Computed values

interstitial boron (B) at the coincident interface between Ti(0001) and tetragonal MoSi$_2$(110), one solute atom per 0.71 nm², matched at 4:9 surface cells, rotated by 0.1°, Ti strained by 2.8% and 2.5% / r²SCAN (remark: not checked against measurements; an idealized interface, with no sites tried inside the Ti; a lower, rearranged form isn't counted; the conductor would break within itself first) / free-surface segregation energy from an interstitial site in bulk MoSi$_2$ (negative if bound), solute on the MoSi$_2$ fracture surface: -1.46 eV